DFT results

PBEsol on r2SCAN geometries predicts that Fe impurity in cubic cobalt silicide CoSi2 in #225 (element-rich limits at μi = μi(pure element) or where a vacancy formation energy reaches zero, other compounds neglected) (remark: the same calculation in r2SCAN missed its lab check; this route is in doubt) has an activation energy for Co-vacancy-mediated diffusion at equilibrium under Co-rich conditions, referenced to the most stable site of 6.23 eV and a Q (V_Co mechanism, equilibrium, Si-rich, from the most stable site) of 2.89 eV.